DFT results

binary-encounter-Bethe (BEB) theory on Hartree-Fock orbitals with an ωB97M-V threshold run on gaseous NH, name: imidogen (remark: not checked against measurements) finished: total EI cross section (15 eV) = 0.0466 Å², total EI cross section (20 eV) = 0.454 Å², total EI cross section (30 eV) = 1.10 Å², total EI cross section (50 eV) = 1.74 Å², total EI cross section (70 eV) = 1.94 Å², total EI cross section (100 eV) = 1.97 Å²
binary-encounter-Bethe (BEB) theory on Hartree-Fock orbitals with an ωB97M-V threshold run on gaseous CF3CH2CH3, name: 1,1,1-trifluoropropane (remark: not checked against measurements) finished: total EI cross section (15 eV) = 0.302 Å², total EI cross section (20 eV) = 1.52 Å², total EI cross section (30 eV) = 4.41 Å², total EI cross section (50 eV) = 7.59 Å², total EI cross section (70 eV) = 8.80 Å², total EI cross section (100 eV) = 9.21 Å²
binary-encounter-Bethe (BEB) theory on Hartree-Fock orbitals with an ωB97M-V threshold run on gaseous SiF3(NCO), name: trifluoro(isocyanato)silane (remark: not checked against measurements) finished: total EI cross section (15 eV) = 0.216 Å², total EI cross section (20 eV) = 0.880 Å², total EI cross section (30 eV) = 3.43 Å², total EI cross section (50 eV) = 6.41 Å², total EI cross section (70 eV) = 7.71 Å², total EI cross section (100 eV) = 8.31 Å²
binary-encounter-Bethe (BEB) theory on Hartree-Fock orbitals with an ωB97M-V threshold run on gaseous c-C5F10, name: decafluorocyclopentane (remark: not checked against measurements; its ionization threshold is unsure) finished: total EI cross section (15 eV) = 0.206 Å², total EI cross section (20 eV) = 0.852 Å², total EI cross section (30 eV) = 4.83 Å², total EI cross section (50 eV) = 10.6 Å², total EI cross section (70 eV) = 13.4 Å², total EI cross section (100 eV) = 15.0 Å²
binary-encounter-Bethe (BEB) theory on Hartree-Fock orbitals with an ωB97M-V threshold run on gaseous GeF3Cl, name: chlorotrifluorogermane (remark: not checked against measurements) finished: total EI cross section (15 eV) = 0.237 Å², total EI cross section (20 eV) = 1.23 Å², total EI cross section (30 eV) = 3.74 Å², total EI cross section (50 eV) = 6.36 Å², total EI cross section (70 eV) = 7.35 Å², total EI cross section (100 eV) = 7.67 Å²
binary-encounter-Bethe (BEB) theory on Hartree-Fock orbitals with an ωB97M-V threshold run on gaseous NbF5(CO), name: carbonylpentafluoroniobium (remark: not checked against measurements; its ionization threshold is unsure; Hartree-Fock's electronic state may differ from DFT's) finished: total EI cross section (15 eV) = 0.0215 Å², total EI cross section (20 eV) = 0.547 Å², total EI cross section (30 eV) = 3.60 Å², total EI cross section (50 eV) = 7.19 Å², total EI cross section (70 eV) = 8.91 Å², total EI cross section (100 eV) = 9.85 Å²
binary-encounter-Bethe (BEB) theory on Hartree-Fock orbitals with an ωB97M-V threshold run on gaseous SO2Cl2, name: sulfuryl chloride (remark: not checked against measurements) finished: total EI cross section (15 eV) = 0.520 Å², total EI cross section (20 eV) = 2.42 Å², total EI cross section (30 eV) = 5.79 Å², total EI cross section (50 eV) = 9.03 Å², total EI cross section (70 eV) = 10.1 Å², total EI cross section (100 eV) = 10.1 Å²
binary-encounter-Bethe (BEB) theory on Hartree-Fock orbitals with an ωB97M-V threshold run on gaseous FCN, name: cyanogen fluoride (remark: not checked against measurements) finished: total EI cross section (15 eV) = 0.169 Å², total EI cross section (20 eV) = 0.798 Å², total EI cross section (30 eV) = 1.95 Å², total EI cross section (50 eV) = 3.22 Å², total EI cross section (70 eV) = 3.71 Å², total EI cross section (100 eV) = 3.87 Å²
binary-encounter-Bethe (BEB) theory on Hartree-Fock orbitals with an ωB97M-V threshold run on gaseous SnF3Cl, name: chlorotrifluorotin (remark: not checked against measurements) finished: total EI cross section (15 eV) = 0.271 Å², total EI cross section (20 eV) = 1.45 Å², total EI cross section (30 eV) = 4.15 Å², total EI cross section (50 eV) = 6.85 Å², total EI cross section (70 eV) = 7.83 Å², total EI cross section (100 eV) = 8.13 Å²
binary-encounter-Bethe (BEB) theory on Hartree-Fock orbitals with an ωB97M-V threshold run on gaseous InF2(OH), name: difluoro(hydroxo)indium (remark: not checked against measurements) finished: total EI cross section (15 eV) = 0.179 Å², total EI cross section (20 eV) = 1.13 Å², total EI cross section (30 eV) = 3.12 Å², total EI cross section (50 eV) = 5.52 Å², total EI cross section (70 eV) = 6.57 Å², total EI cross section (100 eV) = 7.07 Å²
binary-encounter-Bethe (BEB) theory on Hartree-Fock orbitals with an ωB97M-V threshold run on gaseous CF3CH2CF3, name: 1,1,1,3,3,3-hexafluoropropane (remark: not checked against measurements; its ionization threshold is unsure) finished: total EI cross section (15 eV) = 0.0429 Å², total EI cross section (20 eV) = 0.606 Å², total EI cross section (30 eV) = 3.46 Å², total EI cross section (50 eV) = 7.27 Å², total EI cross section (70 eV) = 9.06 Å², total EI cross section (100 eV) = 10.0 Å²
binary-encounter-Bethe (BEB) theory on Hartree-Fock orbitals with an ωB97M-V threshold run on gaseous SiFCl3, name: trichlorofluorosilane (remark: not checked against measurements) finished: total EI cross section (15 eV) = 0.683 Å², total EI cross section (20 eV) = 3.20 Å², total EI cross section (30 eV) = 7.13 Å², total EI cross section (50 eV) = 10.6 Å², total EI cross section (70 eV) = 11.5 Å², total EI cross section (100 eV) = 11.3 Å²
binary-encounter-Bethe (BEB) theory on Hartree-Fock orbitals with an ωB97M-V threshold run on gaseous BF3(NH3), name: amminetrifluoroboron (remark: not checked against measurements; its ionization threshold is unsure) finished: total EI cross section (15 eV) = 0.0759 Å², total EI cross section (20 eV) = 0.687 Å², total EI cross section (30 eV) = 2.86 Å², total EI cross section (50 eV) = 5.34 Å², total EI cross section (70 eV) = 6.42 Å², total EI cross section (100 eV) = 6.92 Å²
binary-encounter-Bethe (BEB) theory on Hartree-Fock orbitals with an ωB97M-V threshold run on gaseous SiF3Cl, name: chlorotrifluorosilane (remark: not checked against measurements) finished: total EI cross section (15 eV) = 0.260 Å², total EI cross section (20 eV) = 1.18 Å², total EI cross section (30 eV) = 3.58 Å², total EI cross section (50 eV) = 6.13 Å², total EI cross section (70 eV) = 7.10 Å², total EI cross section (100 eV) = 7.43 Å²
binary-encounter-Bethe (BEB) theory on Hartree-Fock orbitals with an ωB97M-V threshold run on gaseous BH3(CO), name: carbonyltrihydridoboron (remark: not checked against measurements) finished: total EI cross section (15 eV) = 0.548 Å², total EI cross section (20 eV) = 1.69 Å², total EI cross section (30 eV) = 3.58 Å², total EI cross section (50 eV) = 5.19 Å², total EI cross section (70 eV) = 5.59 Å², total EI cross section (100 eV) = 5.51 Å²
binary-encounter-Bethe (BEB) theory on Hartree-Fock orbitals with an ωB97M-V threshold run on gaseous PF3, name: phosphorus trifluoride (remark: not checked against measurements) finished: total EI cross section (15 eV) = 0.210 Å², total EI cross section (20 eV) = 0.623 Å², total EI cross section (30 eV) = 2.16 Å², total EI cross section (50 eV) = 3.99 Å², total EI cross section (70 eV) = 4.79 Å², total EI cross section (100 eV) = 5.16 Å²
binary-encounter-Bethe (BEB) theory on Hartree-Fock orbitals with an ωB97M-V threshold run on gaseous TeO3, name: tellurium trioxide (remark: not checked against measurements) finished: total EI cross section (15 eV) = 0.354 Å², total EI cross section (20 eV) = 1.72 Å², total EI cross section (30 eV) = 4.09 Å², total EI cross section (50 eV) = 6.38 Å², total EI cross section (70 eV) = 7.18 Å², total EI cross section (100 eV) = 7.36 Å²
binary-encounter-Bethe (BEB) theory on Hartree-Fock orbitals with an ωB97M-V threshold run on gaseous ZnFCl, name: chlorofluorozinc (remark: not checked against measurements) finished: total EI cross section (15 eV) = 0.571 Å², total EI cross section (20 eV) = 1.92 Å², total EI cross section (30 eV) = 3.92 Å², total EI cross section (50 eV) = 5.83 Å², total EI cross section (70 eV) = 6.43 Å², total EI cross section (100 eV) = 6.53 Å²